First-principles data

| Crystal | Symmetry | System | Functional | Remark | Magnetic moment [Bohr magnetons per atom] |
|---|---|---|---|---|---|
| Cr4MoWS4Se8 | Cm | - | TASK | - | 0.44 |
| Ni2Ge3O8 | No. 12 | (110) face, d_slab = 4.9 Å | HSE06 | - | 0.31 |
| Hf5Fe4Cu | No. 123 | (110) face, d_slab = 8.7 Å | HISS | - | 0.41 |
| Fe2NiB | Pnma | - | PBEsol | - | 1.02 |
| Pd3Ni | - | (0001)-cut slab, approximately 9 Å thick | LDA | - | 0.44 |
| TaPd6Cu5 | - | (010)-cut slab, t_film ≈ 12 Å, surface ∥ parent {110}_tet, Ni replacing the outermost Cu | LDA | - | 0.04 |
| Gd2Si2O7 | P21/c | - | r2SCAN | - | 1.27 |
| ZrAuCu | - | (100)-cut slab, thickness ≈ 8 Å, Ti substituted for the outermost Au | r2SCAN | - | 0.51 |
| MnFeCo3Ni2Pd | No. 2 | - | r2SCAN | - | 1.74 |
| Y3Fe4Ga4 | No. 217 | (001) face, d_slab = 10.9 Å | HSE06 | - | 0.94 |
| Rb2RhCo2S4 | No. 69 | (110) face, d_slab = 4.9 Å | HISS | - | 0.56 |
| Ti4CrAlN2 | P-6m2 | - | PBEsol | - | 0.29 |
| V8Pt | - | (101)-cut slab, around 11 Å thick, {310} surface in the parent cubic setting, substitutional Cr on the outermost V sites | PBEsol | - | 0.16 |
| NpPd3 | P63/mmc | - | optPBE-vdW | - | 0.84 |
| Ga2MnWO8 | Cmmm | (100) surface, 9.5 Å film | r2SCAN | - | 0.25 |
| FeNbGe2 | No. 129 | - | r2SCAN | - | 0.73 |
| CaMnSb2 | No. 129 | (100) face, d_slab = 8.6 Å | HISS | not the ground state | 1.07 |
| RhAg2F8 | No. 12 | (001) face, d_slab = 8.7 Å | HSE06 | - | 0.27 |
| TaCrGe | - | (10-10)-cut slab, approximately 12 Å thick, indexed in the ordered unit cell, with Zr on the outermost Ta sites | HSE06 | - | 0.49 |
| CrBr2 | P42/mnm | (001) surface, 9.4 Å film | PBEsol+U | - | 1.33 |
| Fe2Pt3 | No. 43 | (010) face, d_slab = 9.7 Å | r2SCAN | doubtful: the cells may differ in a second way, such as a distortion that only some of them made, so their differences needn't come from the stated change | 1.53 |
| WMo2Co2 | No. 107 | - | HSE06 | - | 0.47 |
| TaCo2Al5 | No. 139 | (100) face, d_slab = 9.7 Å | PBEsol | - | 0.08 |
| Ca2MgCoRh | No. 15 | - | HISS | - | 0.38 |